First-principles data

crystal & symmetry & system & functional & result \\
\hline
Ca3CdTe4 & P-43m & - & r2SCAN & shear elastic modulus 5 GPa; Young's modulus 15 GPa \\
Hf2MoAl3 & P63/mmc & (10-10) surface & r2SCAN & WF 3.7 eV \\